DFT results

gaseous Mg(CF3)Cl⁺, doublet, cation of: chloro(trifluoromethyl)magnesium; ωB97X-D3(BJ); stockholder (Hirshfeld) charge on Mg 0.96 e; net charge on the trifluoromethyl ligand from Hirshfeld population analysis 0.28 e; stockholder (Hirshfeld) charge on Cl -0.24 e; Hirshfeld ρs(Mg) 0.14; Hirshfeld spin density on the CF3 group 0.83; Hirshfeld ρs(Cl) 0.02
gaseous MgCl(OMe), name: chloro(methoxo)magnesium; ωB97X-D3(BJ); stockholder (Hirshfeld) charge on Mg 0.76 e; stockholder (Hirshfeld) charge on Cl -0.36 e; net Hirshfeld charge on the methoxide ligand -0.40 e